Computed values

DFT-r2SCAN run on As1 Cs2 I1 Rb2 (space group Cm) finished: mixing energy relative to Cs₄AsI and Rb₄AsI in the R3̄m structure = 6.911 meV per atom